Computed values

Within DFT-r2SCAN, SnC (tin monocarbide) (P-6m2) is found to have a density of 7.493 g/cc, an average nearest-neighbor distance of 2.445 angstrom, an a-axis length of 3.320 angstrom, a lattice constant c of 3.034 angstrom and a shortest distance between tin and a neighbouring atom of 2.445 angstrom.
Within DFT-r2SCAN, VGe2 (vanadium digermanide) (I4/mmm) is found to have a density of 7.506 g/cc, an average nearest-neighbor distance of 2.638 angstrom, an a-axis length of 3.259 angstrom, a lattice constant c of 8.175 angstrom and a shortest distance between vanadium and a neighbouring atom of 2.653 angstrom.